Simulation summary

Compound, Symmetry, Theory, Remark, Energy of formation [eV per atom], measured
Ba2SOCl2, "C2, no. 5", rev-vdW-DF2, -, -2.34, -
Sc4Y3Te, "Cmmm, no. 65", DFT-LDA, doubtful: it includes the strain energy of another functional's geometry, 0.13, -
ZrGeSi2O8, "Pm, no. 6", MACE-MPA-0 (machine-learned potential), -, -2.60, -
BeNa2GeO4, "I-4, no. 82", DFT-LDA, doubtful: it includes the strain energy of another functional's geometry, -2.30, -
C2H6Zn, "P21/c, no. 14", DFT-LDA, doubtful: it includes the strain energy of another functional's geometry, -0.06, -
HfTiW2Si2, Amm2, DFT (PBEsol), -, -0.22, -
Ge2Si7C, "Imm2, no. 44", vdW-DF2, doubtful: it includes the strain energy of another functional's geometry, 0.25, -
dinickel germanide (Ni2Ge), "P63/mmc, no. 194", rMS-RPBEl, doubtful: it includes the strain energy of another functional's geometry, -0.33, "Ni2Ge (Pnma): formation enthalpy -110.1 kJ/mol, or -0.3804 eV/atom"
BeZn3TeS3, "Amm2, no. 38", HSE06 hybrid DFT, -, -0.84, -
SrPdO3, P63/mmc, HSE06 hybrid DFT, -, -1.37, -
Pb4HgTe5, I4/mmm, OFR2, doubtful: it includes the strain energy of another functional's geometry, -0.35, -
CsNa2TaTeSe3, "Cm, no. 8", DFT-LDA, doubtful: it includes the strain energy of another functional's geometry, -0.88, -